Crystal; Space group; Case; Theory; Remark; Result
monoclinic HfO2; -; rhenium incorporated on the hafnium sublattice (Re_Hf), N↑ − N↓ equivalent to 0 μB at q = -3 and 1 μB at q = -4, higher-lying local minimum at q = -3; r2SCAN; "one charge is never the lowest (negative U); a lower electronic state was found; the host also self-traps holes; such values missed their lab check"; emission width at 0 K (hole capture at charge -4) 0.48 eV
bare Ru(0001); -; "RuO4 adsorbed on a full inhibitor layer of methanethiol (bound by MeSH → CH3S* + ½ H2; 6.3 per nm²), 1.57 nm² cell, gas at 10 Pa"; transition-state theory on optB88-vdW//r²SCAN+rVV10; "not checked against measurements; the adsorbed precursor is ionized, so this holds only at about one per cell; with estimated vibrations"; log10 of the equilibrium fractional coverage by the intact molecule, ignoring reactions (250 °C) -0.1
diamond-cubic Ge; Fd-3m; rhenium at a substitutional site (Re_Ge), at the measured lattice, charge -1, atom: Ge with 1 Re at 2.39 Å and 3 Ge at 2.46 Å, 2.4 Å from the defect; PBEsol ΔSCF on r²SCAN geometries; "such values missed their lab check; one k-point can split like atoms by about 0.3 eV"; core-level Ge 2p binding-energy shift (relative to the perfect crystal) -0.70 eV
rhombohedral BaTiO3; R3m; argon interstitial (Ar_i); HSE06; -; distance from the Ar atom to its nearest neighbour, Ti (charge +4) 2.38 Å
surface reaction CH(a) → C(a) + H(a) on the Mo(110) facet; -; -; optB88-vdW//rev-vdW-DF2; the same calculation in rev-vdW-DF2 missed its lab check; activation barrier from the adsorbed reactant 1.17 eV
polar orthorhombic (Pca2_1) ZrO2, V on 12.5% of cation sites, compensating cation vacancies on 3.12% of cation sites; -; σ = 0, Zr27V4O64 SQS (one configuration), monodomain, direction 1 = longest axis, direction 3 = +P defined from the fluorite structure; r²SCAN+rVV10; not checked against measurements; "elastic constant C44 65 GPa; elastic constant C55 49 GPa; elastic constant C66 78 GPa"
W(110) surface covered by half a monolayer of oxygen on triply coordinated sites in a (2×1) pattern; -; (cyclopentadienyl)tris(dimethylamido)hafnium adsorbed, cell footprint 1.13 nm²; transition-state theory on r²SCAN+rVV10; "not checked against measurements; crowded by its periodic images"; "Arrhenius activation energy of molecular desorption (250 °C) 1.84 eV; log10 of the prefactor of molecular desorption in s⁻¹ (250 °C) 24.0; log10 of the rate constant of molecular desorption in s⁻¹ (150 °C) 2.1; log10 of the rate constant of molecular desorption in s⁻¹ (250 °C) 6.3; log10 of the rate constant of molecular desorption in s⁻¹ (350 °C) 9.1; log10 of the rate constant of molecular desorption in s⁻¹ (450 °C) 11.1"
gaseous CrO2Cl2; -; name: dichlorodioxochromium; PBE0-D3(BJ)//ωB97X-D3(BJ); "not checked against measurements; the double hybrid and the other functionals disagree"; "vertical ionization energy 11.82 eV; adiabatic ionization energy (the cation is rearranged) 11.26 eV; vertical electron affinity 3.47 eV; adiabatic electron affinity 3.98 eV; anion vertical detachment energy 4.39 eV"
β-Ga2O3; C2/m; silver interstitial (Ag_i), μ_i = μ_i(pure element) for every species; rev-vdW-DF2 with HSE06 band edges; "a lower state may be missing; not checked against measurements"; "formation energy with Fermi level in mid gap 3.56 eV; most stable charge with Fermi level in mid gap 1 e"
diamond (C); -; oxygen interstitial (O_i), charge 0, C2 symmetry, further mode above the host's phonon bands: the highest of 2, largest on a C with 4 C as neighbours; r2SCAN; -; harmonic wavenumber 1450 cm-1
amorphous SiBCN (hydrogen content 8 at.%, cell composition Si28B24N54C8H10); -; reaction Si-N + HF → Si-F + H-N of one molecule with one Si-N bond, bond selected as typical, Si–N distance 1.78 Å, first shell of 4 N for the attacked Si and 3 Si for the leaving N, Si–N–Si angles involving the bond 111°, 122°; r²SCAN on r²SCAN+rVV10 geometries; "barely checked against measurements; the glass is a bond-switching model; this glass's gap and easiest reactions may be those of defects; probably about 0.2 eV too low, to judge by coupled cluster on molecules"; "transition-state energy (relative to the free gas and the empty glass) 1.02 eV; activation barrier (from the molecule's lowest state beside the bond) 1.36 eV"
low quartz (SiO2); -; sodium interstitial (Na_i), charge 0, spin 1/2, about C1 symmetry, nucleus: Na with 6 O at 2.18 to 2.42 Å, part of the defect, 2.71 Å from the atom with the most spin; r²SCAN on HSE06 geometries; "this charge is never the stable one; the isotropic part lacks core polarization"; "isotropic ²³Na hyperfine coupling a 8.66 MHz; axial ²³Na hyperfine coupling b (A∥ = a + 2b) 0.44 MHz"
beta-Si3N4; -; hydrogen interstitial neighboring carbon incorporated on the silicon sublattice (H_i–C_Si), N↑ − N↓ equivalent to 1 μB at q = 0 and 0 μB at q = -1, higher-lying local minimum at q = 0; HSE06; "it has rearranged away from the named sites; one charge is never the lowest (negative U); such values missed their lab check"; "relaxation energy (charge 0, from the geometry of charge -1) 0.88 eV; Huang Rhys factor (charge 0, from the geometry of charge -1) 11; effective phonon energy (charge 0, along the 0/-1 configuration coordinate) 71 meV; relaxation energy (charge -1, from the geometry of charge 0) 0.95 eV; Huang Rhys factor (charge -1, from the geometry of charge 0) 11; effective phonon energy (charge -1, along the 0/-1 configuration coordinate) 79 meV"
single Ru-for-Pd substitution in the uppermost atomic plane of Pd(100); -; -; rev-vdW-DF2; magnetic, but relaxed without spin; "height of Ru above the clean surface's top atoms -0.23 Å; displacement of Ru from the lattice site 0.23 Å; distance from Ru to the nearest Pd 2.60 Å; Bader charge of Ru 0.29 e; largest displacement of a host atom 0.13 Å"
otherwise hydrogen-covered silicon (001)-(2×1) surface with SB steps in the nonrebonded configuration; -; reaction SiH2Cl2(g) → SiHCl2* + H* (dissociative adsorption) at two neighbouring atoms of a step's edge (bare Si and bare Si), cell cross-section 4.73 nm² parallel to the surface; rev-vdW-DF2//r²SCAN+rVV10; "r2SCAN+rVV10 missed its lab check on barriers; a spin crossing wasn't calculated"; "activation barrier (from the adsorbed state) 0.09 eV; transition-state energy (relative to the separated reactants) -0.27 eV; reverse barrier 2.13 eV; overall barrier (largest rise from any state to a later one) 0.09 eV"
bare Co(0001); -; "reaction C4H9S* → C4H8 + SH* at a full inhibitor layer of butanethiol (bound by BuSH → C4H9S* + ½ H2; 6.1 per nm²), 1.47 nm² cell"; transition-state theory on rev-vdW-DF2//r²SCAN+rVV10; "r2SCAN+rVV10 missed its lab check on layers' densities and losses; a higher saddle may lie on the way; with estimated vibrations"; "log10 of the net rate per site in s⁻¹, ignoring competing reactions (150 °C) -10.9; log10 of the net rate per site in s⁻¹, ignoring competing reactions (250 °C) -6.3; log10 of the net rate per site in s⁻¹, ignoring competing reactions (350 °C) -3.1; log10 of the net rate per site in s⁻¹, ignoring competing reactions (450 °C) -0.9"
polar Pca2₁ phase of HfO2 with 6.25 cat.% Al and 6.25 cat.% Ta; -; (001) film, equibiaxial strain -2%, one SQS realization, cell contents Hf28Al2Ta2O64; r²SCAN+rVV10; -; "density 10.499 g/cm³; effective polar phonon frequency 330 cm-1"
Si0.5Ge0.5(100)-(2×1) surface, each dimer atom capped by one H; -; etch step H2O2(g) → H2O (near the surface, with no covalent bond to it) + O (on the site's own Si and its neighbour Ge), with the surface's Si-Ge (the named bond) parted (the first reaction of H2O2 near the Si-Ge dimer bond of (*Ge)(*GeH)(*Si)SiH), four-coordinate silicon site, initial bond distances 1.49 Å to hydrogen, 2.36 Å to silicon, 2.40 and 2.45 Å to germanium, 1.22 nm² cell; r²SCAN+rVV10; "not checked against measurements; one random arrangement of the alloy"; "adsorption energy before reaction (negative if bound) -0.26 eV; reaction energy (from the separated reactants to the product) -4.78 eV"
the reaction 15/16 Mo3Si(s) + SiH3Cl(g) → 9/16 Mo5Si3(s) + 1/4 SiCl4(g) + 3/2 H2(g); -; -; RPBE//rev-vdW-DF2; not checked against measurements; "electronic reaction energy -0.57 eV; reaction free energy with each gas at 1 bar (200 °C) -0.91 eV; reaction free energy with each gas at 1 bar (300 °C) -0.97 eV; reaction free energy with each gas at 1 bar (400 °C) -1.04 eV"
polar o-phase HfO2 with Si on 6.25% of cation sites, the dopants occupying neighbouring cation planes one after another, perpendicular to the Pca2_1 c axis; -; zero stress, Hf30Si2O64 supercell, homogeneous switching with the polar and spacer layers exchanging roles; PBEsol; not checked against measurements; "energy of the reversed state relative to the start, with the dopants left in place -14.0 meV per formula unit; spontaneous polarization (half the charge switched along c) 46.4 μC/cm²"
gaseous HfCl3(dmp); -; name: trichloro(3-dimethylaminopropyl)hafnium; ωB97M-V//ωB97X-D3(BJ); -; "Hf 5d share of the extra electron's orbital in the relaxed anion 66 %; Hf 6s share of the extra electron's orbital in the relaxed anion 11 %; Cl 3p share of the extra electron's orbital in the relaxed anion 8 %; share of the extra electron's orbital in the relaxed anion that lies outside the free atoms' occupied shells 11 %; root-mean-square radius of the extra electron's orbital in the relaxed anion 1.8 Å"
TiN(100) (clean surface); -; "reaction MoO2Cl2 → MoO2Cl* + Cl* at a full inhibitor layer of acetylacetone (enol) (bound by Hacac → C5H7O2* + ½ H2; 3.4 per nm²), less one molecule per cell,, cell footprint 1.78 nm²"; r²SCAN+rVV10; its electronic state is in doubt; "Bader charge of the reacting Ti atom at the transition state 1.75 e; Bader charge of the reacting Mo atom at the transition state 1.67 e; Bader charge of the reacting Cl atom at the transition state -0.66 e"
Si substituting for Ni at the coincidence interface of Pnma NiSi(010) with two sheets of graphene; -; substituting for Ni 1.2 Å from the interface plane, one antisite atom per 1.13 nm², matched at 4:21 surface cells, rotated by 12.6°, graphene strained by 2.4% and 1%; r²SCAN+rVV10; "not checked against measurements; an idealized interface, with no sites tried inside the graphene"; segregation energy from a substitutional site in bulk NiSi (negative if bound) -1.78 eV
HfCp(NMe2)3 adsorbed on bare bixbyite Y2O3(111); -; non-dissociative adsorption, θ = 0.52 nm⁻²; RPBE-D3//r²SCAN+rVV10; not checked against measurements; adsorption energy (negative if bound) -2.33 eV